Simulation summary

Task: estimate the r²SCAN+rVV10 result for TeSe (P3121).
Answer: total magnetic moment per atom 0.00 Bohr magnetons per atom

Q: What does r²SCAN give for the (100) surface of Cd15Zn16GaPTe31 (Cm)?
A: The E_surf is 0.28 J/m^2.

Q: What does r²SCAN give for the (100) surface of δ′-Ti2N (I41/amd)?
A: The E_vac − E_F is 3.26 eV.

Task: estimate the r²SCAN+rVV10 result for YThAsTe2 (P21/m).
Answer: K_0 32 GPa

Task: estimate the r²SCAN+rVV10 result for Cs2Li2Ba2MgF10 (I4/mmm).
Answer: volume 15.3 Å³/atom

Q: What does r²SCAN+rVV10 give for Rb₂La₂S₃ (R-3m)?
A: The crystallographic density D_x is 3.76 g/cc, the decomposition energy ΔE_d (compound minus competing phases) is 30 meV atom⁻¹, the cohesive energy (E_coh) is 4.69 eV atom⁻¹ and the density of states at the Fermi level is 0.37 per eV per atom.

Q: What does r²SCAN give for a neutral oxygen monovacancy in LaBiAl₂O₆ (R3) (oxygen-rich environment)?
A: The E_f is 5.46 eV.

Task: estimate the HSEsol result for B2SeS (R3m).
Answer: volume 15.5 Å³/atom

Q: What does r²SCAN give for the (001) surface of Pd6AsS (Pmc21)?
A: The H₂ adsorption energy ΔE_ads in the molecular state from r2SCAN is -0.44 eV.

Task: estimate the SCAN result for Al7O9N (C2/m).
Answer: volume 9.8 Å³/atom

Task: estimate the r²SCAN result for Ti₃B₄O₆N₄ (P312).
Answer: volume 11.0 Å³/atom

Q: What does r²SCAN+rVV10 give for CsSe₄S₅ (P1)?
A: The formation enthalpy is -0.24 eV atom⁻¹.

Task: estimate the r²SCAN+rVV10 result for HgCdS₂ (P3m1).
Answer: crystallographic density D_x 6.18 g/cc, decomposition energy ΔE_d (compound minus competing phases) 25 meV atom⁻¹ and cohesive energy (E_coh) 2.55 eV atom⁻¹

Q: What does r²SCAN give for Th₅N₄H₈ (C2/m)?
A: The formation enthalpy is -1.17 eV atom⁻¹.

Q: What does r²SCAN give for Ti2Be2C3 (R-3m)?
A: The total magnetic moment per atom is 0.00 Bohr magnetons per atom.

Task: estimate the r²SCAN+rVV10 result for NaGdGe₃₀Te₂₄Se₈ (Cm).
Answer: formation enthalpy -0.15 eV atom⁻¹